ScIn3S6 in I41/amd by DFT-r2SCAN -> electronic permittivity by r2SCAN 6.44